Simulation summary

Compound	Space group	Case	Theory	Remark	Result
Ca3 Nd1 Ni4	Pm, monoclinic	-	r2SCAN	4f moments left out	net magnetic moment μ 0.0 μ_B/atom
10-µm-thick diamond-cubic carbon drift layer doped at 5×10¹⁵ cm⁻³	-	-	PBE electron-phonon scattering with PBE bands corrected to HSE06, in an energy-diffusion equation	-	electron drift speed at breakdown 1.77 10⁷ cm/s
Ca3 H2 La8 N9	C2/m, monoclinic	(100)-oriented surface	r²SCAN+rVV10	-	E_vac − EF 1.8 eV
Rb2PdF4	C2/m	-	HSE06	-	calculated minimum direct band gap 4.53 eV
Ca defect in 3e16 cm⁻³ doped Ga21In15N36 of thickness 400 nm	-	-	drift-diffusion with HSE06 levels and capture coefficients	-	log10(J_dark) -25.2 A/cm²
Ge2 O6 Si1	C2, monoclinic	-	r2SCAN	-	r2SCAN electronic dielectric constant 2.73
Si(111) terminated with 1/3 ML each of CH3, H and I at −1.5% strain	-	-	PBEsol	-	energy change upon grafting -0.162 eV per site
Cd1 Cl4 Na2	Pbam, orthorhombic	(010)-oriented surface	r²SCAN+rVV10	-	semi-local DFT electron affinity (EA) 3.29 eV; depth of the valence band maximum below the vacuum level in semilocal DFT 7.65 eV
H4 Mg1 Sr1	Cmc21, orthorhombic	-	r2SCAN	-	density 2.59 g/cm3; ΔE vs. competing phases -6 meV atom⁻¹; cohesive energy per atom 2.63 eV atom⁻¹
Au1 F6 K1	R-3m, rhombohedral	-	HSE06	-	calculated Eg 4.3 eV
Co1 Cu1 Ga1	P2/m, monoclinic	-	r2SCAN	-	ΔHf -0.1 eV atom⁻¹
As1 Ga1 O1 Sr1	P63mc, hexagonal	-	r2SCAN	-	ΔHf -1.8 eV atom⁻¹
Be-doped (10^19.5 cm⁻³) GaAs alloyed with 40% AlAs and grown at 900 °C with an anion share of 0.7	-	-	our DFT code (r²SCAN)	-	log10 of the solid solubility limit in atoms/cm³ 20.48; thermodynamic supersaturation -0.501 eV
ThCr2Si2-type BaPd2As2	I4/mmm, tetragonal	-	r2SCAN	-	volume 21 Å³ per atom
BaYCu4	Pmma	-	r2SCAN	-	density 6.22 g/cm3; ΔE vs. competing phases 48 meV atom⁻¹; cohesive energy per atom 3.74 eV atom⁻¹; DOS at the Fermi level 0.57 per eV per atom
NV⁻ center in 3C-SiC with Sn at a back site under (+2, +0.6, 0)% strain	-	-	our DFT code (PBE, 216 sites)	-	zero-field splitting parameter D 839.4 MHz; non-axial zero-field splitting parameter E 59.0 MHz
Ag1 Ge1 Sr1	Pnma, orthorhombic	-	PBE	-	volume 25 Å³ per atom
K1 Na1 O2	P63/mmc, hexagonal	-	r2SCAN	-	volume 15 Å³ per atom
Br6 Cs2 Li1 Sc1	R-3m, rhombohedral	-	r2SCAN	-	r2SCAN electronic dielectric constant 3.33
La1 Li1 Se4 Si1	Ama2, orthorhombic	H_{i}	the study of a defect (r²SCAN+rVV10, against HSE06's band edges)	-	defect formation energy (DFE) with EF at the center of the band gap, under defect-favoring growth conditions 1.71 eV; formation energy of H_i⁺ at the VBM 0.37 eV
BaThPt2	Pmmn	-	r²SCAN+rVV10	-	volume 27 Å³ per atom
Bi1 O2 Tl1	C2/c, monoclinic	(010)-oriented surface	HSE06, with the vacuum from r²SCAN	-	HSE06 ionization potential 4.81 eV; HSE06 electron affinity 2.65 eV
Pt2Be	I4/mmm	(001) surface	PBE	-	specific surface energy 1.7 J/m^2
KTaN2	I-42d	-	r²SCAN+rVV10	-	volume 18 Å³ per atom
Cu8 Rb3 S6	C2/m, monoclinic	(001)-oriented surface	PBE	perhaps lowered by a distortion	specific surface energy 0.2 J/m^2
Cu2 S3 Zn2	Cm, monoclinic	-	r2SCAN	-	net magnetic moment μ 0.0 μ_B/atom
Nd1 Ru1 Si1	P4/nmm, tetragonal	-	r2SCAN	4f moments left out	net magnetic moment μ 0.0 μ_B/atom
Na5O(OH)3	Cm	-	r2SCAN	-	density 1.95 g/cm3; ΔE vs. competing phases 44 meV atom⁻¹; cohesive energy per atom 3.35 eV atom⁻¹
Cd2SnF6	P-31m	-	HSE06	-	calculated minimum direct band gap 3.89 eV
4H-SiC, doped with 10^20.2 cm⁻³ Al, grown at 2200 °C with anion share 1	-	-	VASP (PBEsol)	-	log10 of the p-type carrier density in 1/cm³ 19.77; acceptor ionization energy 0.160 eV; log10 of the compensating charge density in cm⁻³ 16.23; thermodynamic supersaturation -0.512 eV
Be1 Cu2 I4	I41/a, tetragonal	-	r²SCAN+rVV10	-	net magnetic moment μ 0.0 μ_B/atom
I2 Sc2 Si1	R-3m, rhombohedral	-	optB86b-vdW	-	barrier height for layer gliding 1.20 meV/Å^2; interlayer sliding barrier (at the harder gap if there are two) 1.20 meV/Å^2